Computed values

Q: What does harmonic transition-state theory on RPBE//rev-vdW-DF2 give for the reaction AlH(CH3)I* → AlHI* + CH3* on Al/Cu-terminated η2-CuAl(001) (axes b < c < a)?
A: The log10(kf/s⁻¹) at 200 °C is 4.5, the log10(kf/s⁻¹) at 300 °C is 5.9, the log10(kf/s⁻¹) at 400 °C is 6.9, the log10 of the reverse rate constant in s⁻¹ at 300 °C, per site at unit coverages is 7.5 and the log10 of the fraction of gas-phase collisions with the surface that lead to reaction at 300 °C is -0.2.

Task: estimate the harmonic transition-state theory on optB88-vdW//rev-vdW-DF2 result for the reaction SiH2I2* → SiH2I* + I* on Ni-terminated δ-Ni2Si(100) (axes b < a < c) precovered with 2.9 PF3 per nm² (1.05 nm² cell) (remark: the same calculation in rev-vdW-DF2 missed its lab check on clean surfaces' barriers; the layer rearranges into a higher form than its reference, and a lower one may exist; a pose with a barely broken bond is lower; an adsorbate has partly split; an adsorbed state may be short-lived; it may split as it lands).
Answer: log10(kf/s⁻¹) at 200 °C 9.4, log10(kf/s⁻¹) at 300 °C 9.9 and log10(kf/s⁻¹) at 400 °C 10.3